Relaxed structures from a DFT study of interstitial H in InAl3P4 (P-43m)

They can include metastable forms and reference structures, such as a clean host or a free molecule. Learned potentials proposed many of the starting structures, and made any amorphous part.

A periodic cell (Al36HIn12P48, atomic moments summing to 0.5 μB), relaxed in r2SCAN:
97
Lattice="5.5794 11.1589 5.5794 5.5794 5.5794 -11.1589 -5.5794 11.1589 -5.5794" pbc="T T T"
P 1.436 18.191 -15.271
P 1.451 15.278 -12.613
P 4.109 18.191 -12.595
P 4.119 23.779 -12.607
Al 2.788 8.368 -11.157
In -0.002 11.164 -11.161
Al 2.789 13.944 -11.162
In -0.002 16.741 -11.163
In 5.581 16.741 -11.151
Al 2.787 19.526 -11.142
P 4.123 9.706 -9.707
P 1.461 12.612 -9.702
P 7.027 12.616 -9.701
P -1.457 15.282 -9.707
P 4.123 15.277 -9.706
P 1.452 18.189 -9.695
P 4.126 20.865 -9.702
Al -0.001 8.366 -8.366
Al 5.565 8.369 -8.367
Al 2.785 11.148 -8.367
Al -0.001 13.943 -8.381
Al 5.574 13.948 -8.366
Al 2.791 16.728 -8.372
Al 8.368 16.733 -8.367
Al 5.579 19.526 -8.368
Al 2.788 22.31 -8.366
Al 5.58 25.103 -8.369
Al 8.334 11.181 -8.332
P -1.457 12.608 -7.065
P 4.112 7.037 -7.034
P 1.451 9.699 -7.032
P 7.025 9.696 -7.023
P 4.117 12.614 -7.04
P 1.457 15.272 -7.038
P 7.032 15.281 -7.032
P 4.118 18.192 -7.041
P 1.452 20.856 -7.031
P 7.032 20.861 -7.033
P 4.116 23.775 -7.039
In -0.004 5.587 -5.578
Al -2.79 8.37 -5.576
Al 2.781 8.365 -5.575
In -0.004 11.178 -5.576
In 5.572 11.164 -5.574
Al 2.798 13.945 -5.576
Al 8.364 13.949 -5.57
In 5.58 16.745 -5.579
In 11.15 16.742 -5.582
In 0.03 16.767 -5.612
Al 2.792 19.523 -5.579
Al -2.757 13.907 -5.548
H -1.332 13.287 -4.232
P 1.456 7.032 -4.114
P -1.454 9.71 -4.126
P 4.124 9.697 -4.125
P 1.486 12.604 -4.122
P 7.034 12.613 -4.116
P -1.456 15.35 -4.123
P 4.127 15.283 -4.124
P 9.702 15.282 -4.123
P 1.463 18.192 -4.114
P 7.037 18.195 -4.12
P 4.126 20.857 -4.13
Al 0.005 2.791 -2.784
Al 2.78 5.559 -2.785
Al -0.003 8.37 -2.79
Al 5.577 8.365 -2.789
Al 2.798 11.143 -2.782
Al -2.791 11.161 -2.789
Al -0.031 13.903 -2.822
Al 5.578 13.947 -2.786
Al 2.784 16.719 -2.78
Al 8.366 16.732 -2.788
Al -0.004 19.525 -2.789
Al 2.786 22.304 -2.798
P -1.459 7.034 -1.462
P 4.109 7.036 -1.464
P 4.119 12.616 -1.456
P 1.439 15.262 -1.468
P 7.03 15.284 -1.452
P 4.114 18.194 -1.46
P 1.45 20.861 -1.454
P 1.468 4.103 -1.439
P 1.452 9.7 -1.448
In 0.004 5.574 -0.01
Al 2.789 8.366 0.007
In 5.578 11.163 0
Al 8.366 13.946 0
Al 2.784 13.95 -0.003
In 0.007 16.733 -0.006
P 4.125 9.702 1.455
P 1.46 12.616 1.46
P 7.035 12.614 1.458
P 4.126 15.278 1.453
P 1.458 18.191 1.457
Al 2.79 16.729 2.788
P 4.118 12.618 4.118

A periodic cell (Al36HIn12P48, charge +1), relaxed in r2SCAN:
97
Lattice="5.5794 11.1589 5.5794 5.5794 5.5794 -11.1589 -5.5794 11.1589 -5.5794" pbc="T T T"
P 1.443 18.193 -15.275
Al 2.755 16.755 -13.925
P 4.115 12.612 -12.616
P 1.444 15.279 -12.604
P 4.114 18.2 -12.615
Al 2.798 8.38 -11.155
In 5.578 11.164 -11.152
Al -2.786 13.947 -11.154
Al 2.794 13.953 -11.158
In 5.575 16.748 -11.151
Al 2.782 19.531 -11.15
In 5.555 22.323 -11.155
In -0.006 16.741 -11.15
P 4.126 9.712 -9.692
P 1.459 12.617 -9.706
P 7.036 12.616 -9.7
P -1.45 15.274 -9.693
P 4.125 15.284 -9.704
P 1.459 18.189 -9.7
P 7.036 18.192 -9.697
P 4.122 20.857 -9.702
P 7.015 23.751 -9.682
Al 2.797 5.566 -8.364
Al 5.573 8.372 -8.359
Al 2.796 11.182 -8.377
Al 8.363 11.158 -8.37
Al 0.027 13.953 -8.376
Al 5.586 13.953 -8.374
Al 2.792 16.736 -8.37
Al 0.008 19.52 -8.368
Al 5.581 19.529 -8.369
Al 2.789 22.31 -8.367
Al 8.366 22.302 -8.363
Al 5.569 25.105 -8.363
P 1.486 9.661 -7.066
P -1.509 12.644 -7.08
P 4.115 7.036 -7.033
P 7.035 9.702 -7.035
P 4.125 12.629 -7.031
P 1.46 15.289 -7.019
P 7.04 15.278 -7.037
P 4.116 18.203 -7.044
P 9.693 18.201 -7.039
P 1.451 20.861 -7.034
P 7.032 20.858 -7.027
P 4.114 23.774 -7.035
In -0.353 10.809 -5.881
Al 2.795 8.34 -5.555
In 5.594 11.171 -5.582
Al 8.368 13.944 -5.578
Al -2.819 13.952 -5.56
Al 2.897 14.056 -5.587
In 11.142 16.744 -5.58
In 0.003 16.762 -5.58
In 5.611 16.772 -5.608
Al 2.785 19.527 -5.581
In 5.577 22.321 -5.585
H 0.901 12.18 -5.09
P 1.459 7.018 -4.112
P -1.513 9.648 -4.061
P 4.14 9.695 -4.14
P 7.041 12.615 -4.116
P -1.459 15.292 -4.14
P 4.187 15.344 -4.103
P 9.703 15.277 -4.126
P 1.46 18.201 -4.114
P 7.064 18.188 -4.128
P 4.125 20.862 -4.126
P 1.607 12.774 -4.008
Al 2.796 5.564 -2.777
Al 0.021 8.336 -2.769
Al 2.831 11.097 -2.763
Al 5.599 13.952 -2.784
Al 2.793 16.752 -2.782
Al -0.004 19.53 -2.79
Al 5.583 19.492 -2.83
Al 2.742 22.309 -2.832
Al -0.044 14.01 -2.747
P 1.446 4.12 -1.451
P 4.117 7.043 -1.462
P 4.109 12.626 -1.472
P -1.465 18.198 -1.466
P 1.447 9.699 -1.445
P 1.46 15.296 -1.442
P 7.04 15.285 -1.443
P 4.122 18.21 -1.448
P 1.449 20.864 -1.446
Al 2.792 8.364 0.008
In 5.567 11.158 -0.013
Al 2.783 13.944 0.009
In 5.574 16.734 0.002
Al 2.738 19.485 0.012
P 7.013 12.624 1.44
P 4.125 9.706 1.452
P 4.12 15.28 1.453
Al 2.79 11.154 2.79
Al 5.569 13.948 2.791

A periodic cell (Al36HIn12P48, charge +1), relaxed in r2SCAN:
97
Lattice="5.5794 11.1589 5.5794 5.5794 5.5794 -11.1589 -5.5794 11.1589 -5.5794" pbc="T T T"
H 0.671 17.4 -15.672
P 1.589 18.322 -15.109
Al 0.028 13.936 -13.95
Al 2.87 16.707 -13.864
P 1.454 15.288 -12.604
In 0.003 11.171 -11.169
Al 2.792 13.944 -11.153
Al -2.78 13.958 -11.166
Al 2.773 8.386 -11.134
In 0.002 16.75 -11.146
Al 2.797 19.537 -11.134
P 4.135 9.712 -9.702
P 1.461 12.611 -9.703
P -1.453 15.284 -9.704
P 4.125 15.281 -9.705
P 1.462 18.198 -9.696
P 4.136 20.875 -9.699
Al 2.774 5.598 -8.371
Al -0.001 8.379 -8.37
Al 2.789 11.16 -8.365
Al 0.008 13.949 -8.38
Al 5.58 13.949 -8.372
Al 2.788 16.731 -8.37
Al 0.001 19.528 -8.369
Al 5.58 19.531 -8.366
Al 2.794 22.314 -8.365
Al 5.556 8.448 -8.283
P -1.454 12.608 -7.052
P 4.121 7.038 -7.035
P 1.458 9.702 -7.036
P 7.049 9.742 -6.992
P 4.12 12.624 -7.042
P 1.454 15.275 -7.037
P 7.036 15.288 -7.036
P 4.12 18.196 -7.049
P 1.454 20.863 -7.037
P 7.039 20.864 -7.034
P 4.125 23.789 -7.05
In 0.004 5.596 -5.59
Al -2.773 8.354 -5.554
Al 2.785 8.37 -5.575
In 0.014 11.168 -5.582
In 5.555 11.179 -5.559
Al 8.328 13.909 -5.582
Al -2.762 13.976 -5.638
Al 2.791 13.951 -5.58
In -0.006 16.731 -5.598
In 5.572 16.746 -5.586
Al 2.792 19.527 -5.593
P 1.458 7.037 -4.122
P -1.441 9.712 -4.125
P 4.12 9.697 -4.122
P 1.463 12.618 -4.124
P 7.025 12.607 -4.104
P 9.67 15.247 -4.11
P -1.462 15.272 -4.127
P 4.13 15.285 -4.13
P 1.471 18.171 -4.149
P 7.03 18.2 -4.124
P 4.131 20.861 -4.141
Al 0.021 2.807 -2.828
Al -2.776 5.57 -2.786
Al 2.793 5.581 -2.796
Al 0.01 8.368 -2.786
Al 2.791 11.156 -2.793
Al 0.015 13.951 -2.793
Al 5.579 13.959 -2.788
Al 2.797 16.732 -2.794
Al 0.008 19.484 -2.843
Al 2.806 22.331 -2.83
P 1.444 4.133 -1.462
P -1.46 7.045 -1.463
P 4.118 7.039 -1.461
P 1.459 9.706 -1.454
P 4.119 12.623 -1.469
P 1.457 15.291 -1.459
P 7.04 15.29 -1.458
P -1.456 18.203 -1.467
P 4.117 18.208 -1.466
P 1.506 20.812 -1.514
P -1.428 12.639 -1.427
In 0 5.6 -0.001
Al 2.792 8.37 -0.002
In 0.01 11.151 0.009
In 5.577 11.168 -0.018
Al 2.794 13.954 -0.013
In 0.001 16.743 -0.007
P 1.448 12.634 1.44
P 7.041 12.619 1.439
P 4.13 15.29 1.438
P 1.463 7.04 1.458
P 4.132 9.71 1.45
P 1.469 18.185 1.458
Al 2.749 11.159 2.742
Al 2.789 5.582 2.785
P 4.072 12.672 4.062
In 5.251 10.837 5.198

A periodic cell (Al36HIn12P48, charge +1), relaxed in r2SCAN:
97
Lattice="5.5794 11.1589 5.5794 5.5794 5.5794 -11.1589 -5.5794 11.1589 -5.5794" pbc="T T T"
P 1.431 18.175 -15.27
Al 0.001 13.954 -13.945
Al 2.787 16.737 -13.944
P 4.112 12.624 -12.622
P 1.452 15.29 -12.608
P 4.113 18.213 -12.622
P 4.107 23.767 -12.61
Al 2.791 8.371 -11.156
In 0.015 11.175 -11.181
In 5.563 11.17 -11.162
Al 2.79 13.958 -11.161
In -0.007 16.749 -11.166
In 5.57 16.759 -11.157
Al 2.79 19.543 -11.159
In 5.578 22.328 -11.142
P 4.122 9.709 -9.704
P 1.473 12.608 -9.714
P 7.019 12.621 -9.695
P -1.455 15.29 -9.701
P 4.12 15.294 -9.704
P 1.457 18.203 -9.71
P 4.124 20.864 -9.699
P 7.036 23.779 -9.694
Al 0.025 8.381 -8.362
Al 5.567 8.372 -8.367
Al 2.793 11.159 -8.364
Al 8.333 11.173 -8.355
Al -0.002 13.911 -8.409
Al 5.571 13.965 -8.362
Al 8.363 16.74 -8.365
Al 2.788 16.757 -8.386
Al 5.585 19.529 -8.374
Al 0.026 19.55 -8.391
Al 2.793 22.321 -8.367
Al 8.366 22.315 -8.367
P 1.471 15.25 -7.067
P 4.111 7.041 -7.04
P 1.461 9.718 -7.023
P 7.019 9.707 -7.03
P -1.467 12.623 -7.038
P 4.11 12.636 -7.036
P 7.036 15.284 -7.03
P 4.125 18.194 -7.04
P 1.455 20.871 -7.025
P 7.036 20.856 -7.037
P 4.118 23.784 -7.039
In -0.374 16.437 -5.915
Al 2.79 2.791 -5.577
In 0.018 5.57 -5.561
Al -2.792 8.377 -5.559
Al 2.795 8.377 -5.579
In -0.004 11.169 -5.579
In 5.571 11.178 -5.579
Al -2.841 13.907 -5.574
Al 8.359 13.95 -5.569
In 11.14 16.734 -5.584
In 5.595 16.751 -5.575
Al 2.861 19.59 -5.609
Al 2.792 13.942 -5.549
H 1.061 17.292 -4.789
P 1.445 7.059 -4.129
P -1.455 9.717 -4.122
P 4.126 9.712 -4.122
P 1.46 12.612 -4.113
P 7.035 12.614 -4.115
P -1.508 15.24 -4.083
P 4.134 15.295 -4.119
P 9.701 15.278 -4.124
P 7.043 18.201 -4.117
P 4.156 20.889 -4.116
P 1.626 18.311 -3.979
Al -0.002 2.792 -2.787
Al 2.745 5.582 -2.829
Al -0.011 8.378 -2.785
Al 2.793 11.155 -2.779
Al 0.026 13.939 -2.775
Al 5.585 13.947 -2.785
Al 8.369 16.733 -2.79
Al -0.057 19.555 -2.754
Al 2.785 22.319 -2.794
Al 2.89 16.72 -2.689
P 4.061 7.104 -1.512
P 1.441 9.715 -1.45
P 4.118 12.625 -1.458
P 7.037 15.281 -1.453
P 1.455 20.855 -1.459
P 1.452 4.132 -1.448
P 1.459 15.296 -1.442
P 4.167 18.227 -1.411
Al 2.75 8.391 0.023
In 5.579 11.179 0.002
Al 2.794 13.949 0.01
P 4.12 9.711 1.447
P 1.46 12.617 1.458
P 7.038 12.622 1.462
P 4.125 15.285 1.46
P 4.118 12.621 4.117

A periodic cell (Al36HIn12P48, charge -1), relaxed in r2SCAN:
97
Lattice="5.5794 11.1589 5.5794 5.5794 5.5794 -11.1589 -5.5794 11.1589 -5.5794" pbc="T T T"
P 1.459 18.19 -15.267
Al 0.001 13.946 -13.947
P 1.442 15.29 -12.611
P 4.105 18.202 -12.627
In 5.579 5.589 -11.153
In 0.001 11.174 -11.168
Al 2.805 13.96 -11.185
Al 2.778 19.542 -11.18
In 5.562 11.143 -11.146
Al -2.755 13.972 -11.118
In -0.036 16.685 -11.098
P 1.509 12.602 -9.762
P 4.114 9.674 -9.691
P 4.128 15.3 -9.713
P 1.45 18.224 -9.734
P 4.123 20.86 -9.711
P 7.035 23.765 -9.701
P -1.369 15.17 -9.603
Al 5.572 8.349 -8.358
Al 2.777 11.172 -8.361
Al 5.602 13.963 -8.389
Al 2.823 16.821 -8.404
Al 5.6 19.544 -8.37
Al 2.788 22.319 -8.372
Al 0.251 13.769 -8.12
P 7.028 9.714 -7.051
P 4.175 12.607 -7.095
P 1.478 15.482 -7.054
P 4.125 7.01 -7.021
P 1.444 9.693 -7.031
P -1.513 12.593 -7.006
H 1.364 12.826 -6.951
P 7.036 15.294 -7.032
P 4.152 18.23 -7.036
P 1.453 20.867 -7.034
P 7.048 20.867 -7.034
P 4.111 23.782 -7.039
Al 2.549 13.778 -5.822
In 0.01 5.587 -5.594
Al 2.784 8.358 -5.59
In -0.015 11.159 -5.572
In 5.582 11.178 -5.586
Al -2.808 13.947 -5.575
Al 8.365 13.95 -5.581
In 5.519 16.688 -5.554
In -0.021 16.802 -5.563
Al 2.798 19.539 -5.578
Al 8.363 19.511 -5.574
P 4.029 15.176 -4.215
P 1.485 7.009 -4.12
P -1.461 9.665 -4.114
P 4.119 9.712 -4.141
P 1.422 12.591 -4.077
P 7.035 12.623 -4.118
P -1.453 15.287 -4.133
P 9.703 15.283 -4.125
P 1.473 18.21 -4.106
P 7.017 18.168 -4.132
P 4.135 20.872 -4.121
Al 0.003 2.788 -2.791
Al 2.835 5.519 -2.811
Al -2.778 5.577 -2.79
Al 0.018 8.346 -2.8
Al 5.58 8.381 -2.804
Al -2.791 11.137 -2.792
Al 2.787 11.158 -2.788
Al -0.004 13.951 -2.782
Al 5.543 13.974 -2.825
Al 2.811 16.681 -2.837
Al 8.359 16.73 -2.783
Al 0.004 19.532 -2.787
Al 5.583 19.516 -2.787
Al 2.779 22.311 -2.784
P 1.446 4.126 -1.453
P -1.439 7.033 -1.466
P 4.108 7.054 -1.483
P 1.448 9.706 -1.46
P 4.124 12.618 -1.465
P 1.452 15.287 -1.451
P 7.034 15.265 -1.453
P -1.464 18.201 -1.467
P 4.108 18.173 -1.481
P 1.448 20.857 -1.442
Al 2.785 8.371 -0.019
In -0.003 11.174 -0.013
In 5.58 11.173 -0.002
Al 2.794 13.947 -0.007
In -0.004 16.745 -0.004
Al 2.792 19.509 -0.002
P 1.464 7.039 1.436
P 4.125 9.698 1.444
P 4.132 15.285 1.445
P 1.464 12.618 1.453
P 7.039 12.615 1.458
Al 2.787 5.581 2.776
Al 2.791 11.152 2.785
P 4.119 12.614 4.114

A periodic cell (Al18HIn6P24, charge +1), relaxed in HSE06 with forces of up to 0.44 eV/Å left:
49
Lattice="-5.5794 -5.5794 5.5794 -5.5794 5.5794 5.5794 -5.5794 0 -11.1589" pbc="T T T"
P -7.063 -1.478 -9.668
Al -8.375 0.028 -8.349
P -9.706 -1.444 -7.026
P -7.043 1.46 -6.993
Al -8.343 -2.766 -5.621
In -11.156 0.005 -5.562
In -5.599 -0.018 -5.55
Al -8.363 2.78 -5.516
H -10.523 -4.987 -4.362
P -12.602 -1.453 -4.102
P -7.056 -1.474 -4.09
P -9.706 1.446 -4.096
P -9.577 -3.993 -3.918
Al -5.569 -2.786 -2.763
Al -13.923 0.027 -2.793
Al -8.363 0.012 -2.759
Al -2.835 0.009 -2.816
Al -11.132 2.79 -2.769
Al -5.579 2.795 -2.758
Al -11.186 -2.71 -2.67
P -15.218 -1.505 -1.494
P -6.998 -4.1 -1.388
P -9.689 -1.414 -1.394
P -4.118 -1.448 -1.438
P -12.592 1.452 -1.44
P -7.036 1.466 -1.431
P -9.703 4.126 -1.415
Al -8.371 -2.782 0.039
In -5.593 -0.01 0.001
Al -8.367 2.787 0.034
In -11.153 0.022 0.058
P -4.124 1.436 1.449
P -9.736 -4.114 1.458
P -12.613 -1.442 1.493
P -7.038 -1.444 1.48
P -9.694 1.466 1.495
P -7.032 4.126 1.485
Al -5.563 -2.767 2.778
Al -8.362 0.01 2.818
Al -5.576 2.751 2.771
Al -13.87 -0.017 2.913
P -7.084 -4.068 4.081
P -9.69 -1.455 4.143
P -7.027 1.462 4.149
In -5.885 5.272 5.22
Al -8.381 -2.776 5.618
In -11.146 -0.022 5.608
Al -8.398 2.764 5.593
P -9.709 1.446 7.055

A periodic cell (Al18HIn6P24, net moment 1 μB), relaxed in HSE06 with forces of up to 0.10 eV/Å left:
49
Lattice="-5.5794 -5.5794 5.5794 -5.5794 5.5794 5.5794 -5.5794 0 -11.1589" pbc="T T T"
P -9.697 -1.472 -7.015
P -7.058 1.454 -7.026
Al -8.357 -2.824 -5.55
In -5.568 0.009 -5.599
Al -8.384 2.79 -5.565
P -9.739 -4.127 -4.113
P -7.049 -1.416 -4.115
P -9.726 1.453 -4.119
Al -11.183 -2.789 -2.778
Al -8.403 0.019 -2.759
Al -2.807 -0.008 -2.773
Al -11.169 2.796 -2.784
Al -5.594 2.79 -2.78
P -4.152 -1.476 -1.465
P -12.618 1.449 -1.465
P -9.696 4.126 -1.459
P -7.055 -4.127 -1.413
P -9.722 -1.459 -1.442
P -7.039 1.451 -1.439
Al -8.388 -2.784 0.025
In -11.17 0.011 0.014
In -5.579 -0.013 0.005
In -0.019 -0.009 0.001
Al -8.372 2.791 0.008
P -9.718 -4.13 1.471
P -12.622 -1.455 1.462
P -7.039 -1.457 1.468
P -1.471 -1.46 1.461
P -9.689 1.448 1.462
P -4.134 1.453 1.464
H -12.578 1.96 1.453
P -7.048 4.125 1.468
Al -5.584 -2.788 2.805
Al -13.945 0.023 2.785
Al -8.368 -0.004 2.804
Al -2.806 -0.008 2.797
Al -11.197 2.746 2.773
Al -5.594 2.783 2.797
P -7.047 -4.127 4.128
P -9.71 -1.46 4.133
P -7.044 1.454 4.14
P -4.136 4.118 4.13
Al -8.377 -2.796 5.588
In -11.162 -0.01 5.595
In -5.586 -0.016 5.58
Al -8.389 2.792 5.582
P -7.05 -1.454 7.044
P -9.716 1.456 7.044
Al -8.385 -0.001 8.374

A periodic cell (Al18HIn6P24, charge -1), relaxed in HSE06 with forces of up to 0.13 eV/Å left:
49
Lattice="-5.5794 -5.5794 5.5794 -5.5794 5.5794 5.5794 -5.5794 0 -11.1589" pbc="T T T"
P -7.076 1.472 -7.044
P -9.616 -1.547 -6.938
In -11.123 -0.04 -5.603
In -5.549 0.06 -5.621
Al -8.382 2.798 -5.562
Al -8.164 -2.937 -5.342
P -9.793 -4.124 -4.097
P -7.052 -1.256 -4.111
P -9.75 1.486 -4.124
Al -11.197 -2.766 -2.775
Al -8.403 0.091 -2.753
Al -11.177 2.824 -2.783
Al -5.6 2.797 -2.777
Al -2.844 -0.03 -2.743
P -4.226 -1.556 -1.551
P -9.692 -1.457 -1.463
P -12.596 1.445 -1.482
P -9.686 4.157 -1.478
P -7.075 -4.125 -1.356
P -7.029 1.482 -1.405
In -11.145 0.011 -0.005
In -5.548 -0.046 -0.033
In -0.04 -0.002 -0.004
Al -8.384 2.82 0.01
Al -8.382 -2.761 0.051
P -9.669 1.444 1.449
H -12.578 1.595 1.43
P -9.707 -4.109 1.487
P -1.496 -1.451 1.453
P -12.611 -1.446 1.451
P -7.015 -1.439 1.486
P -4.143 1.445 1.464
P -7.053 4.135 1.486
Al -11.422 2.618 2.567
Al -13.904 0.096 2.745
Al -5.552 -2.757 2.841
Al -8.353 0.016 2.807
Al -2.838 -0.033 2.824
Al -5.596 2.786 2.801
P -7.059 -4.115 4.118
P -9.712 -1.444 4.133
P -7.034 1.46 4.159
Al -8.383 -2.793 5.592
In -11.161 -0.002 5.614
Al -8.423 2.825 5.55
P -7.054 -1.435 7.031
P -9.714 1.478 7.045
Al -8.381 0.022 8.366
P -9.713 -1.445 9.709

A periodic cell (Al18HIn6P24, net moment 1 μB), relaxed in HSE06 with forces of up to 0.19 eV/Å left:
49
Lattice="-5.5794 -5.5794 5.5794 -5.5794 5.5794 5.5794 -5.5794 0 -11.1589" pbc="T T T"
P -7.071 -1.491 -9.586
Al -8.378 0.033 -8.334
P -9.69 -1.441 -7.009
P -7.037 1.463 -6.986
Al -8.324 -2.743 -5.574
In -11.163 -0.012 -5.557
In -5.57 0.007 -5.551
Al -8.357 2.786 -5.514
H -10.436 -4.836 -4.79
P -12.618 -1.436 -4.081
P -7.02 -1.441 -4.081
P -9.707 1.447 -4.094
P -9.611 -4.013 -3.985
Al -5.566 -2.785 -2.752
Al -13.941 0.032 -2.761
Al -8.362 0.018 -2.756
Al -2.791 0.022 -2.763
Al -5.571 2.794 -2.753
Al -11.191 -2.735 -2.704
Al -11.13 2.785 -2.744
P -15.196 -1.492 -1.457
P -7.026 -4.106 -1.409
P -4.113 -1.451 -1.428
P -9.692 -1.431 -1.411
P -12.595 1.461 -1.415
P -7.031 1.466 -1.424
P -9.69 4.123 -1.409
Al -8.37 -2.78 0.041
In -5.582 -0.013 0.009
Al -8.355 2.789 0.045
In -11.148 0.013 0.051
P -9.715 -4.113 1.476
P -12.603 -1.446 1.499
P -7.032 -1.445 1.482
P -4.131 1.44 1.46
P -9.691 1.457 1.501
P -7.033 4.128 1.495
Al -5.561 -2.763 2.807
Al -8.353 -0.001 2.837
Al -5.564 2.783 2.812
Al -13.908 -0.013 2.868
P -7.061 -4.036 4.125
P -9.703 -1.447 4.16
P -7.025 1.459 4.165
In -6.165 4.987 5.023
Al -8.379 -2.766 5.631
In -11.168 -0.013 5.612
Al -8.378 2.784 5.625
P -9.724 1.442 7.065

A periodic cell (Al18HIn6P24, charge +1), relaxed in DD-RSH-CAM with forces of up to 0.23 eV/Å left:
49
Lattice="-5.5794 -5.5794 5.5794 -5.5794 5.5794 5.5794 -5.5794 0 -11.1589" pbc="T T T"
P -7.064 -1.478 -9.664
Al -8.375 0.029 -8.349
P -9.703 -1.446 -7.029
P -7.045 1.462 -6.994
Al -8.346 -2.769 -5.619
In -11.156 0.005 -5.562
In -5.6 -0.019 -5.55
Al -8.364 2.78 -5.515
H -10.521 -4.984 -4.361
P -12.604 -1.454 -4.099
P -7.059 -1.477 -4.088
P -9.704 1.447 -4.094
P -9.584 -4 -3.922
Al -5.569 -2.786 -2.763
Al -13.923 0.028 -2.793
Al -8.364 0.012 -2.759
Al -2.834 0.01 -2.815
Al -11.132 2.791 -2.769
Al -5.579 2.795 -2.758
Al -11.187 -2.712 -2.672
P -15.213 -1.507 -1.496
P -7.001 -4.098 -1.391
P -4.115 -1.45 -1.441
P -9.687 -1.418 -1.398
P -12.594 1.455 -1.441
P -7.038 1.468 -1.432
P -9.7 4.123 -1.418
Al -8.371 -2.782 0.039
In -5.593 -0.01 0
Al -8.367 2.787 0.034
In -11.152 0.022 0.057
P -9.735 -4.112 1.46
P -12.614 -1.444 1.495
P -7.041 -1.446 1.482
P -4.123 1.438 1.451
P -9.691 1.468 1.497
P -7.035 4.125 1.488
Al -5.562 -2.767 2.778
Al -8.362 0.01 2.818
Al -5.575 2.753 2.772
Al -13.871 -0.017 2.912
P -7.086 -4.063 4.08
P -9.687 -1.458 4.141
P -7.029 1.465 4.148
In -5.882 5.275 5.222
Al -8.381 -2.776 5.619
In -11.146 -0.022 5.608
Al -8.397 2.766 5.595
P -9.707 1.448 7.056

A periodic cell (Al18HIn6P24, net moment 1 μB), relaxed in DD-RSH-CAM:
49
Lattice="-5.5794 -5.5794 5.5794 -5.5794 5.5794 5.5794 -5.5794 0 -11.1589" pbc="T T T"
P -9.695 -1.474 -7.019
P -7.06 1.456 -7.028
Al -8.358 -2.823 -5.551
In -5.568 0.008 -5.599
Al -8.384 2.79 -5.564
P -9.736 -4.125 -4.111
P -7.052 -1.419 -4.112
P -9.724 1.455 -4.117
Al -11.182 -2.788 -2.778
Al -8.403 0.019 -2.759
Al -2.807 -0.007 -2.773
Al -11.169 2.796 -2.784
Al -5.594 2.789 -2.78
P -4.148 -1.478 -1.467
P -12.621 1.452 -1.467
P -9.694 4.122 -1.461
P -7.057 -4.125 -1.416
P -9.72 -1.461 -1.444
P -7.041 1.453 -1.44
Al -8.388 -2.784 0.025
In -11.171 0.011 0.015
In -5.579 -0.013 0.005
In -0.017 -0.009 0
Al -8.372 2.792 0.008
P -9.716 -4.128 1.473
P -12.625 -1.458 1.464
P -7.042 -1.458 1.47
P -1.473 -1.461 1.463
P -9.687 1.45 1.465
P -4.132 1.455 1.466
H -12.576 1.954 1.451
P -7.05 4.124 1.471
Al -5.585 -2.787 2.805
Al -13.946 0.022 2.786
Al -8.368 -0.003 2.805
Al -2.806 -0.007 2.798
Al -11.197 2.747 2.774
Al -5.594 2.783 2.797
P -7.049 -4.125 4.127
P -9.707 -1.463 4.13
P -7.046 1.456 4.139
P -4.134 4.115 4.127
Al -8.377 -2.795 5.589
In -11.162 -0.01 5.593
In -5.585 -0.016 5.58
Al -8.389 2.792 5.583
P -7.053 -1.456 7.046
P -9.714 1.459 7.046
Al -8.386 -0.001 8.374

A periodic cell (Al18HIn6P24, charge -1), relaxed in DD-RSH-CAM with forces of up to 0.12 eV/Å left:
49
Lattice="-5.5794 -5.5794 5.5794 -5.5794 5.5794 5.5794 -5.5794 0 -11.1589" pbc="T T T"
P -7.071 1.475 -7.04
P -9.617 -1.551 -6.942
In -11.116 -0.038 -5.599
In -5.548 0.054 -5.618
Al -8.384 2.8 -5.564
Al -8.163 -2.941 -5.342
P -9.788 -4.123 -4.089
P -7.056 -1.264 -4.107
P -9.743 1.491 -4.117
Al -11.197 -2.763 -2.774
Al -11.184 2.825 -2.792
Al -5.6 2.799 -2.776
Al -2.845 -0.028 -2.748
Al -8.406 0.085 -2.75
P -4.22 -1.556 -1.551
P -9.694 -1.46 -1.456
P -12.598 1.449 -1.487
P -9.689 4.144 -1.481
P -7.082 -4.124 -1.363
P -7.038 1.488 -1.41
In -11.153 0.014 0.001
In -5.554 -0.045 -0.039
In -0.035 0.001 -0.004
Al -8.381 2.823 0.014
Al -8.377 -2.759 0.053
P -1.503 -1.445 1.448
P -9.665 1.445 1.448
H -12.568 1.62 1.42
P -9.708 -4.104 1.485
P -12.617 -1.451 1.457
P -7.013 -1.438 1.493
P -4.142 1.438 1.464
P -7.049 4.138 1.486
Al -11.419 2.615 2.567
Al -5.555 -2.765 2.843
Al -8.354 0.017 2.808
Al -2.835 -0.03 2.83
Al -13.914 0.085 2.754
Al -5.593 2.784 2.796
P -7.066 -4.118 4.122
P -9.707 -1.446 4.132
P -7.027 1.456 4.155
Al -8.419 2.818 5.546
Al -8.385 -2.793 5.597
In -11.16 0.002 5.609
P -7.054 -1.434 7.031
P -9.714 1.48 7.045
Al -8.38 0.023 8.363
P -9.711 -1.445 9.702
